{"compound": "intermediate in the gas-phase exchange of ligands between CuCl and Ga(CH3)3 to give Cu(CH3) and Ga(CH3)2Cl", "system": "spin multiplicity 1, containing both the breaking and the forming bonds", "method": "ωB97X-D3(BJ)", "Ga–Cl distance (bond formed in the reaction) [angstrom]": 2.52, "MBO(Ga–Cl) for the bond formed during the reaction": 0.39}
{"compound": "the reactant complex of the gas-phase ligand exchange SnCl2 + Ga(CH3)3 → Sn(CH3)Cl + Ga(CH3)2Cl", "system": "singlet", "method": "ωB97X-D3(BJ)", "Ga–Cl distance (bond formed in the reaction) [angstrom]": 4.30, "MBO(Ga–Cl) for the bond formed during the reaction": 0.00}